DFT results

Crystal; Case; Functional; Remark; Result
Zr–In pair (neutral atoms, isolated); lowest electronic state found, relative to the separated-atom limit; scalar-relativistic r2SCAN; not checked against measurements; "energy relative to the separated atoms at R = 0.7 Å 974.6 eV; energy relative to the separated atoms at R = 0.8 Å 579.0 eV; energy relative to the separated atoms at R = 0.9 Å 353.7 eV; energy relative to the separated atoms at R = 1 Å 224.8 eV"
α-quartz GeO2; H–F complex (H_i–F_O), lowest-energy configuration for each charge state; DFT-r2SCAN; "the pair may not be bound; not checked against measurements"; "P_min (q = +2, EF at VBM), lowest principal value of the elastic dipole tensor Pij (P > 0 for expansion) -4.7 eV; elastic dipole P_mid (intermediate eigenvalue, positive for outward expansion of the crystal), charge +2, EF = VBM 0.0 eV; P1 in the +2 charge state for EF = Ev (elastic dipole principal values ordered P1 ≥ P2 ≥ P3, positive for dilatation of the crystal) 3.7 eV"
gas-phase dissociation GeH3(OMe) → GeH3 + OCH3; -; B2GP-PLYP-D3(BJ)//ωB97X-D3(BJ); not checked against measurements; bond cleavage energy at 0 K 3.75 eV
clean Ge(001)-2×1; "reaction C2H4(g) → C2H4* (addition to dangling bonds; one C atom bonds to each site) at neighbouring atoms of two dimers in one row (bare Ge and bare Ge), 2.56 nm² cell"; transition-state theory on r2SCAN+rVV10; this method missed its lab check on barriers; "log10 of the rate in s⁻¹ per unoccupied site for gas-phase reactant at 1 Torr crossing the barrier at 300 °C 4.4; log10 of the rate in s⁻¹ per unoccupied site for gas-phase reactant at 1 Torr crossing the barrier at 400 °C 4.1; log10 of the rate in s⁻¹ per unoccupied site for gas-phase reactant at 1 Torr crossing the barrier at 500 °C 3.8; log10 of the rate coefficient in s⁻¹ for crossing the barrier out of the adsorbed state at 300 °C 9.2; log10 of the rate coefficient in s⁻¹ for crossing the barrier out of the adsorbed state at 400 °C 9.6; log10 of the rate coefficient in s⁻¹ for crossing the barrier out of the adsorbed state at 500 °C 10.0"